DFT results

- α-cristobalite SiO2(101) with 4.9 single silanols per nm², band of the antisymmetric N-C stretch of CH3 bonded to N (mixed with the rock of CH3 bonded to N; 3 modes per cell) at the reacting site after the step O-H* + Mo(NMe2)4 → O-Mo(NMe2)3* + HNMe2, 1.6 nm² cell: rev-vdW-DF2 (remark: not checked against measurements; the product may have lower forms) infrared intensity per cell for polarization perpendicular to the surface 16 km/mol
- β-Si3N4(0001) with 6.0 NH2/nm² and 6.0 NH/nm², band of the antisymmetric C-H stretch of CH3 bonded to N (the higher in wavenumber of 2 such; 2 modes per cell) at the reacting site after the step N-Hf(NH2)(NMe2)2* + NH3 → N-Hf(NH2)2(NMe2)* + HNMe2 (earlier: Hf(NMe2)4 binds at N-H and loses NMe2 as HNMe2, then NH3 replaces the grafted group's NMe2 with NH2, releasing HNMe2), 1.5 nm² cell: GGA-PBEsol (remark: not checked against measurements; another conformer than in r2SCAN+rVV10; the product may have lower forms; rough, from few k-points) IR intensity per cell summed over both in-plane directions 40 km/mol